Simulation summary

vacancy-ordered double perovskite Rb2SnCl6 was studied in PBEsol, where its lowest optical phonon at the zone centre (negative if imaginary) equals 17.94 cm⁻¹, its mean electronic relative permittivity equals 2.963, its long-wavelength refractive index (mean over directions) equals 1.721 and its birefringence (extraordinary less ordinary index) equals 0.000. Measurements on it find a refractive index of 1.658 (at 589 nm).
Within GFN1-xTB (tight binding), Ga2AlP3 [I-4m2] is found to have a lowest optical phonon at the zone centre (negative if imaginary) of 87.39 cm⁻¹.
Within r2SCAN+D3(BJ)-ATM, wurtzite AlP [P63mc] is found to have a lowest optical phonon at the zone centre (negative if imaginary) of 110.2 cm⁻¹ and a mean electronic relative permittivity of 7.373. In the lab, AlP (cubic, F-43m) shows an electronic permittivity of 7.6.
Within PBE, NaLuO2 [R-3m] is found to have a lowest optical phonon at the zone centre (negative if imaginary) of 124.1 cm⁻¹.
Within PET-OMat-S (machine-learned potential), InGa2N3 [I-4m2] (+1% uniaxial strain along [001]) is found to have a lowest optical phonon at the zone centre (negative if imaginary) of 122.2 cm⁻¹.
TiHfSe4 [Imma] was studied in PET-MAD-S 1.6 (machine-learned potential), where its lowest optical phonon at the zone centre (negative if imaginary) equals -54.29 cm⁻¹.
Within PBEsol, L12 Cu3Ag [Pm-3m] (-2% biaxial strain in the (001) plane) is found to have a lowest optical phonon at the zone centre (negative if imaginary) of 125.3 cm⁻¹.
Within PET-MAD-S 1.6 (machine-learned potential), GaAlN2 [P3m1] is found to have a lowest optical phonon at the zone centre (negative if imaginary) of 120.5 cm⁻¹.